crystal	symmetry	case	method	mean hole mass within the layers in HSE06 [mₑ]
trigonal RhSCl	#164	-	HSE06	1.10
GeSeS	Pnna	carriers: holes	HSE06	0.71